First-principles data

## InGaZnO4 in the amorphous phase, O atom (neighbours Ga at 1.86 Å (which has 3 O), Ga at 1.86 Å (4 O), In at 2.33 Å (5 O), Zn at 2.45 Å (5 O); 2.56 Å from the defect) at an O vacancy (charge +1; the missing O was bonded to 2 In and 1 Ga; nearest metals In at 1.7 Å, Ga at 1.9 Å, In at 2.3 Å, Ga at 3.7 Å and Ga at 3.7 Å)
r²SCAN results
remark: a learned potential made the glass; this form is never the stable one in HSE06
s-channel spin population in the atom's projector augmented-wave sphere: 0.006 electrons
p-electron spin moment of the atom within its PAW sphere: 0.045 electrons